Simulation summary

We ran r²SCAN on MnFe2Co3 (Cmmm) and found that its largest atomic moment is 3.27 μB, its magnetisation is 2.36 T, its size of the spin polarisation at Fermi level is 81 % and its lead of parallel spins over the best other order is 180 meV per magnetic atom.
We ran r2SCAN+U on K3MoAsF5 (C2/m) and found that its largest atomic moment is 1.57 μB, its magnetisation is 0.00 T and its lead of parallel spins over the best other order is -60 meV per magnetic atom.
When monoclinic AgMnF4 (C2/m) is calculated with r2SCAN+U+rVV10, the largest atomic moment is 3.31 μB, the magnetisation is 0.00 T and the lead of parallel spins over the best other order is -1 meV per magnetic atom.
We ran r2SCAN+U+rVV10 on monoclinic SrMn2O4 (P21/m) and found that its largest atomic moment is 3.33 μB, its magnetisation is 0.00 T and its lead of parallel spins over the best other order is -69.8 meV per magnetic atom.